Calculated properties

According to rev-vdW-DF2, Zn substituting for one Zr atom at a depth of 4.3 Å in Si-terminated ZrSi$_{2}$(021) (lattice parameters c < a < b) (remark: not fully relaxed) has a z(Zn) − z(top atoms of clean surface) of -4.09 Å, an off-center displacement of Zn of 0.60 Å, a shortest d(Zn–Si) of 2.44 Å, a q$_{Bader}$(Zn) of 0.26 e and a largest shift in a host atom's position of 0.20 Å.
According to ωB97X-D3(BJ), the first-order saddle point on the gas-phase ligand-exchange pathway from ScBr$_{3}$ + SiH$_{2}$Cl$_{2}$ to ScHBr$_{2}$ + SiHBrCl$_{2}$ (singlet channel, step 1 out of 2) has a Si–Br distance (bond formed in the reaction) of 2.49 Å and a Mayer bond order of the Si–Br bond formed in the reaction of 0.68.
At the HSE06 ΔSCF on r2SCAN+rVV10 geometries level, a surface Hf atom (bonded to 5 O, and to O of the adsorbate; 1.5 Å below the adsorbate-free surface's top heavy atom) beside intact adsorbed HCHO on HfO$_{2}$($\bar{1}$11) (monoclinic, hydroxylated, 2.3 terminal OH nm⁻² + 2.3 bridging OH nm⁻²) (0.76 nm⁻² coverage) (remark: its lab check passed, but had no case like this; a bond of the surface opens; less sure for a transition metal in a compound) shows a Hf 4f7/2 chemical shift referenced to the substrate's own Hf 4f7/2 line of -0.09 eV.
According to HSE06 on r2SCAN geometries, a Ga atom (bonded to 4 O; 2.61 Å from the defect) at interstitial H (charge -1; as a hydroxyl; nearest metals Zn at 2.4 Å, In at 2.6 Å, Ga at 2.6 Å, In at 2.7 Å and In at 2.9 Å) in amorphous InGaZnO_x (In/Ga/Zn molar ratio 3/1/1) (remark: such values missed their lab check; a learned potential made the glass; metals trap two of the electrons, and in HSE06 such forms are almost never as stable as charge +1; includes a lasting rearrangement of the glass) has a C_Q (e²qQ/h) of ⁷¹Ga of -7.5 MHz.
At the PBEsol level, tantalum at a Σ = 7 (111) twist boundary in an fcc copper bicrystal (solute concentration at the boundary of 1 atom/1.16 nm²) (remark: the same calculation in r2SCAN missed its lab check) shows a solute segregation energy to the lowest-energy site from a substitutional site in bulk Cu (negative if bound) of -0.32 eV.
At the HSE06 on r2SCAN+rVV10 geometries level, zinc-blende-type ZnO alloyed with Li and In at cation fractions of 25% and 25%, respectively (fully relaxed, single Zn$_{24}$Li$_{12}$In$_{12}$O$_{48}$ SQS) (remark: not checked against measurements) shows a valence-band-edge shift from the wurtzite phase, referenced to the anions of 0.18 eV and a ΔE$_{c}$ relative to wurtzite (anion-aligned) of -0.16 eV.
At the rev-vdW-DF2 level, the solid phase of Pt$_{2}$(CO)$_{2}$Cl$_{4}$ (molecular solid crystallizing in P42/m, primitive cell containing 2 formula units) (remark: this method missed its lab check on differences between like compounds; melting and decomposition are ignored; this method overstates metal-organics' vapor pressures, on average over tenfold; this functional's sublimation energies depend on the pseudopotentials) shows a log10 of the vapor pressure in Pa at -25 °C of -0.3, a log10 of the vapor pressure in Pa at 25 °C of 2.5, a log10 of the vapor pressure in Pa at 75 °C of 4.5 and a sublimation temperature at 1 Torr vapor pressure of 290 K.
According to rev-vdW-DF2 + harmonic transition-state theory, near-surface N migration away from the bulk at stepped Mo(321) (adsorbed nitrogen at 10.8 atoms per nm² (6 per cell), only the most loosely bound atom below the surface, moving from its most favorable site between 2.15 and 4.3 Å deep to the most favorable one at most 2.15 Å deep) (remark: not checked against measurements; a whole plane shifted sideways, so it may depend on the slab's size) has a log₁₀ k (T = 200 °C, k in s⁻¹) of -0.9, a log₁₀ k (T = 300 °C, k in s⁻¹) of 1.6 and a log₁₀ k (T = 400 °C, k in s⁻¹) of 3.3.
According to r2SCAN+rVV10, SnO (space group P4/nmm) (litharge structure, in tension along [001], other stresses relaxed) has a volume change at 13.8% tensile strain of 12.2 %, a volume change at 15% tensile strain of 13.3 %, a volume change at 17.5% tensile strain of 15.6 % and a volume change at 20% tensile strain of 17.8 %.
At the RPBE on rescaled PBEsol geometries level, a suspended 0.46 nm diameter [110]-oriented nanowire of Ni (space group Fm$\bar{3}$m, No. 225) (4-atom repeat unit) (remark: not checked against measurements) shows a per-atom excess energy E$_{exc}$ vs. bulk (0 K) of 1.160 eV per atom and a (E − E$_{bulk}$)/A at 0 K (A the nominal surface area) of 1.98 J m⁻².
According to r²SCAN, Pt$_{i}$ diffusion in NbSi$_{2}$ (space group P6$_{2}$22, No. 180) has a QTAIM charge of Pt in the ground-state configuration of -2.94 e, a Pt magnetic moment in the lowest-energy configuration of 0 μ_B, a ΔV$_{rel}$ (ground state) of 26.3 Å^3, a shortest Pt–Si interatomic distance in the most stable configuration of 2.23 Å and a shortest Pt–Nb interatomic distance in the most stable configuration of 2.75 Å.
At the HSE06 level, a C dangling bond (three Si back bonds) near the interface of SiO$_{2}$ with the polar faces of 4H-SiC (0.8 Å into the 4H-SiC from interface 2, the C face, (000-1), of 4H-SiC against SiO2, total charge 0, reaction: C• + NH3 → C-NH2 + H) (remark: one path at one site in one model; not checked against measurements) shows an E$_{IS}$ relative to neutral DB + NH$_{3}$(g) of 1.09 eV, a ΔE$_{TS}$ vs. DB⁰ + NH$_{3}$(g) of 2.97 eV and an E$_{FS}$ relative to neutral DB + NH$_{3}$(g) of 2.15 eV.